Calculated properties

r²SCAN+rVV10 predicts that SiH2I2/Si0.5Ge0.5(100) with OH bonded to the dimer Si and H bonded to the dimer Ge, alternating from side to side along the row (coverage 0.82 per nm², intact) (remark: one random arrangement of the alloy; at best metastable, as a reacted form is lower in r2SCAN+rVV10) has a length of the shortest O-H···I H-bond, measured from the surface H atom to the acceptor of 2.63 angstrom, a largest change in I-Si bond length on adsorption of 0.033 angstrom and a largest change in Si-H bond length on adsorption of -0.005 angstrom.